With r2SCAN + harmonic transition-state theory, we obtain for a threefold-coordinated Si with two O and one Si neighbours and an unpaired dangling bond, near the SiO₂/Si(001) interface (model 2) (0.9 Å into the amorphous SiO2 from interface 1, total charge 0, reaction: Si-H + NH3 → Si-NH2 + H2) (remark: one path at one site in one model; only H's modes are counted; no tunnelling; not checked against measurements) a kinetic isotope effect on the forward rate, hydrogen over deuterium (at 125 °C) of 4.9, a kinetic isotope effect on the forward rate, hydrogen over deuterium (at 400 °C) of 2.7, a kinetic isotope effect on the reverse rate, hydrogen over deuterium (at 125 °C) of 2.4 and a kinetic isotope effect on the reverse rate, hydrogen over deuterium (at 400 °C) of 2.1.
With DFT-r2SCAN, we obtain for an O atom (bonded to 3 In; 2.92 Å from the defect) at an O vacancy holding one H (charge +1; as H on metal; the missing O was bonded to 3 In and 1 Ga; nearest metals In at 2.0 Å, In at 2.4 Å, Ga at 2.5 Å, In at 2.6 Å and In at 2.8 Å) in amorphous In-Ga oxide (In:Ga = 3:1) (remark: such values missed their lab check; a learned potential made the glass; includes a lasting rearrangement of the glass) a quadrupole coupling C_Q of ¹⁷O of 3.43 MHz and a field-gradient asymmetry η of 0.47.
Calculations on N on O's site next to Ti on Hf's site in HfZrO4 (space group Pc) (polar orthorhombic phase, Hf and Zr in alternate (001) planes, charge -1, on the O site with 2 Hf at 2.12 to 2.24 Å and 2 Zr at 2.15 to 2.26 Å, atom: Ti with 1 N at 1.90 Å and 6 O at 1.95 to 2.36 Å, part of the defect) with r2SCAN ΔSCF (remark: such values missed their lab check, which had only other elements) yield a core-level Ti 2p binding-energy shift (relative to Ti on Hf's site at charge 0) of -0.85 eV, an initial-state part of the Ti 2p shift (relative to Ti on Hf's site at charge 0) of -0.79 eV and a final-state (screening) part of the Ti 2p shift (relative to Ti on Hf's site at charge 0) of -0.06 eV.
Calculations on a Ga atom (bonded to 4 O; 2.33 Å from the defect) at an O vacancy holding two H (charge +2; as one H on metal and a hydroxyl; the missing O was bonded to 1 Ga and 3 Zn; nearest metals Zn at 1.9 Å, Zn at 2.0 Å, Zn at 2.3 Å, Ga at 3.1 Å and Zn at 3.4 Å) in amorphous In-Ga-Zn oxide (In:Ga:Zn = 2:1:3) with HSE06 on r2SCAN geometries (remark: such values missed their lab check; a learned potential made the glass) yield a quadrupole coupling C_Q of ⁷¹Ga of -20.3 MHz.
With rev-vdW-DF2, we obtain for the band of the wag of NH2 bonded to Hf and Si (mixed with the skeletal bend at Si bonded to four N; the lower in wavenumber of 2 such; one mode per cell) at the reacting site after the step N-HfCl(NH2)2* + NH3 → N-Hf(NH2)3* + HCl (earlier: HfCl4 binds at N-H and loses Cl as HCl, then NH3 replaces the grafted group's Cl with NH2, releasing HCl (twice)) on β-Si3N4(0001) with 6.0 NH2 and 6.0 NH per nm² (1.5 nm² cell) (remark: such values missed their lab check in r2SCAN+rVV10; the product may have lower forms; less sure, as it couples to atoms that were held) a harmonic wavenumber of 754 cm-1.
With r2SCAN+rVV10, we obtain for AlEt3 adsorbed on amorphous HfO2 with 6.7 F per nm² (undissociated, 0.84 molecules/nm²) (remark: one small patch, and a learned potential made the glass; the surface is metastable, as it has a lower form) a deformation energy of the surface of 0.58 eV, a deformation energy of the adsorbate of 0.78 eV, an interaction energy of the deformed adsorbate and surface of -3.32 eV and a nonlocal dispersion term of the adsorption energy of -0.72 eV.
With PBE0-D3(BJ)/SMD//B3LYP-D4, we obtain for the aqueous cleavage of the Sn-O bond of Sn(CH3)(OH)2-OSn(OH)2CH3 (a cluster model of a tin-oxo resist) by Cl⁻ (microsolvated by 3 extra waters, 1 mol/L etchant, metal binds the entering ligand first) (remark: this method missed its lab check; includes the metal's uptake of water; the metal may hold too few waters; forms with a further bridge, which can be much lower, were left out) a Gibbs energy of the reactant complex relative to the separated reactants (25 °C) of -0.8 kJ/mol, a Gibbs energy of the first transition state relative to the separated reactants (Sn-Cl forms, 25 °C) of 8.1 kJ/mol, a Gibbs energy of the second transition state relative to the separated reactants (Sn-O breaks, 25 °C) of 8.6 kJ/mol and a Gibbs energy of the product complex relative to the separated reactants (25 °C) of -7.7 kJ/mol.
With LDA on rescaled PBEsol geometries, we obtain for the (3 -1 1) free surface of Co (cobalt metal) (space group Fm-3m, no. 225) (off-cut from (100), not reconstructed) (remark: not checked against measurements) a surface energy of 3.2 J/m².
Calculations on an O atom (neighbours Ga at 1.97 Å (which has 5 O), Zn at 1.97 Å (4 O), Zn at 1.99 Å (4 O), Zn at 2.08 Å (5 O)) in Ga-Zn-O in the amorphous phase (Ga:Zn at. ratio 1:2) (defect-free, melt-quenched sample 3, broadened by 1 eV, energy scale aligned to the experimental peak of ZnO) with r2SCAN with a full core hole (remark: not checked against measurements; a learned potential made the glass) yield a peak cross-section of the O K-edge absorption (1st of 2 peaks) of 1.35 Mb and a peak cross-section of the O K-edge absorption (2nd of 2 peaks) of 0.43 Mb.
With binary-encounter-Bethe (BEB) theory on Hartree-Fock orbitals with an ωB97M-V threshold, we obtain for gaseous CuHCl (name: chlorohydridocopper) (remark: not checked against measurements) an electron-impact ionization rate coefficient (Maxwellian electrons, kT = 2 eV) of 1.9e-16 m³/s and an electron-impact ionization rate coefficient (Maxwellian electrons, kT = 3 eV) of 1.6e-15 m³/s.
With ωB97M-V/SMD//B3LYP-D4 with no outer waters, we obtain for aqueous [TiF(OH)(H2O)4]⁺ (octahedral, doublet) an intrinsic atomic orbital charge on Ti of 1.41 e, an intrinsic atomic orbital charge on the F ligand of -0.61 e, a mean intrinsic atomic orbital charge per water ligand of 0.16 e, an intrinsic atomic orbital charge on the hydroxide ligand of -0.45 e, an intrinsic atomic orbital charge on the most positive H of 0.440 e and a spin population on Ti of 0.99.
Calculations on magnesium incorporated on nickel sites at the Σ9 symmetric tilt GB (plane (221), rotation axis [1-10]) in CsCl-type NiAl (boundary loaded with 1.35 solute atoms per nm²) with DFT-r2SCAN (remark: a lower structure may exist) yield a shortest Mg-Ni distance of 2.40 Å, a shortest Mg-Al distance of 2.58 Å, a Bader charge of the Mg solute of 1.55 e and an expansion normal to the boundary, relative to the clean one of 0.08 Å.
With harmonic transition-state theory on r2SCAN+rVV10//rev-vdW-DF2, we obtain for the reaction Al(EtCp)Cl2* → Al(EtCp)Cl* + Cl* on Al-terminated Ni2Al3(10-11) (remark: the same calculation in rev-vdW-DF2 missed its lab check on barriers) a log10 of the forward rate constant in s⁻¹ (200 °C) of 9.4, a log10 of the forward rate constant in s⁻¹ (300 °C) of 9.7, a log10 of the forward rate constant in s⁻¹ (400 °C) of 10.0, a log10 of the backward rate constant in s⁻¹ (300 °C, per site at unit coverages) of 8.9 and a log10 of the reaction probability per collision from the gas (300 °C) of 0.0.
With PBEsol on rescaled r2SCAN geometries, we obtain for one additional C atom incorporated in an amorphous Mo₂C matrix (no ZPVE, mean of per-cell values) (remark: not checked against measurements; a most stable site has a host atom moved to another place, and a lower one may have been missed; exchange with the host's own atoms wasn't searched, and may be easier; for H in metallic glasses such barriers are mostly above the measured ones; a learned potential made the glass) an activation energy of diffusion of 2.67 eV.
Calculations on C at an interstitial site next to an Al vacancy (Cᵢ–V_Al) in Al₈Mo₃ (space group C2/m, no. 12) (Al vacancy on Wyckoff 4i, NN Al at 2.68 Å, β = 101°) with LAK + defect scattering theory (remark: not checked against measurements; only the initial slope, as a whole at.% may add far less; may not be converged with the cell's size) yield a residual resistivity in the dilute limit (averaged over directions) of 8460 μΩ cm per at.%.
Calculations on an O atom (bonded to 3 In and 1 Zn; 3.01 Å from the defect) at an O vacancy (charge +2; the missing O was bonded to 2 In and 2 Zn; nearest metals Zn at 2.3 Å, Zn at 2.4 Å, In at 2.5 Å, In at 2.6 Å and Zn at 2.9 Å) in amorphous In-Zn oxide (In:Zn = 1:3) with HSE06 on r2SCAN geometries (remark: such values missed their lab check; a learned potential made the glass) yield a quadrupole coupling C_Q of ¹⁷O of 2.61 MHz.
With DFT-r2SCAN, we obtain for Si substituting for Al (SiAl) in rhombohedral lanthanum aluminum oxide (space group R-3c, no. 167) (q = +1, point group S₆) a mean distance from Si to 6 O neighbours (for the defect's Si) of 1.813 Å and a net spin moment of 0 μB.
Calculations on TiN (space group Fm-3m) (in shear on (111) along [11-2], other stresses relaxed) with DFT-PBEsol (remark: not checked against measurements; in r2SCAN an instability sets in before the peak) yield an engineering shear strain at the peak stress of 45.5 %.
With r2SCAN+rVV10, we obtain for polar orthorhombic (Pca21) ZrO2 with Sr on 3.12% of the cation sites and Ta on 6.25% of the cation sites (stress-free, one quasi-random Zr29Ta2SrO64 cell, uniform polarization reversal through the tetragonal structure) (remark: not checked against measurements) a switching barrier of 40.6 meV per formula unit, an energy of the reversed state relative to the start, with the dopants left in place of -5.0 meV per formula unit and a spontaneous polarization (half the charge switched along c) of 53.5 μC/cm².
Calculations on the aqueous conversion of [TiO(C2H3NO2)(OH)2]²⁻ (distorted square pyramidal, singlet, ligand bound by 1 O on N and 1 carbonyl O) to [TiO(C2H4NO2)(OH)3]²⁻ (octahedral, singlet, ligand bound by 1 O on N and 1 carbonyl O, protonated at amide N) (balanced by liquid water; ligand, in any protonation state: acetohydroxamate) with r2SCAN-D4/SMD//B3LYP-D4 with no outer waters (remark: not checked against measurements) yield a standard Gibbs energy change at 25 °C of 24.3 kJ/mol.
With r2SCAN+rVV10, we obtain for the reaction Si-CH3 + HBr → Si-Br + CH4 of one molecule with one Si-CH3 bond in organosilicate glass (SiCOH) with one methyl group to each Si (modelled as Si22C22O33H66) (at one 1.84 Å bond picked as typical, with the attacked Si bonded to O at 1.62, O at 1.63, O at 1.63 and C at 1.84 Å, and the leaving C to 3 H and 1 Si at angles of 111°, 111° and 111° to the bond, with the molecule beside it, before it reacts) (remark: the glass is a bond-switching model) a distance from the attacked Si to the leaving C of 1.83 Å, a distance from the attacked Si to the molecule's Br of 5.38 Å, a distance from the molecule's Br to the transferred H of 1.46 Å and a distance from the leaving C to the transferred H of 4.31 Å.
With LAK with a full core hole on r2SCAN geometries, we obtain for an O atom (neighbours Ga at 1.83 Å (which has 4 O), Ga at 1.88 Å (4 O), Zn at 2.02 Å (4 O)) in non-crystalline In–Ga–Zn oxide with [In]:[Ga]:[Zn] = 1:3:2 (defect-free, melt-quenched sample 5, broadened by 1 eV, energy scale aligned to the experimental peak of ZnO) (remark: not checked against measurements; a learned potential made the glass) a peak cross-section of the O K-edge absorption (1st of 4 peaks) of 1.15 Mb, a peak cross-section of the O K-edge absorption (2nd of 4 peaks) of 0.97 Mb, a peak cross-section of the O K-edge absorption (3rd of 4 peaks) of 0.40 Mb and a peak cross-section of the O K-edge absorption (4th of 4 peaks) of 0.45 Mb.
With HSE06 on r2SCAN geometries, we obtain for an O atom (of a hydroxyl; neighbours Ga at 1.93 Å (which has 4 O), Zn at 2.07 Å (4 O), Zn at 2.31 Å (5 O); H at 0.969 Å; 0.97 Å from the defect) at interstitial H (charge +1; as a hydroxyl; nearest metals Ga at 2.5 Å, Zn at 2.6 Å, Zn at 2.9 Å, Zn at 2.9 Å and Zn at 3.0 Å) in Ga-Zn-O in the amorphous phase (Ga:Zn at. ratio 1:5) (remark: such values missed their lab check; a learned potential made the glass) a quadrupole coupling C_Q of ¹⁷O of -6.79 MHz and a field-gradient asymmetry η of 0.51.
Calculations on atomic H on the Pd(111) surface (the most weakly bound atom of an adsorbed layer of 10.1 H atoms/nm² (6 per cell), with the others left on the surface, most stable site) with rev-vdW-DF2 yield a largest displacement of a host atom (in the cell, from all its H atoms together) of 0.06 Å and a strain energy of the host lattice (in the cell, from all its H atoms together) of 0.06 eV.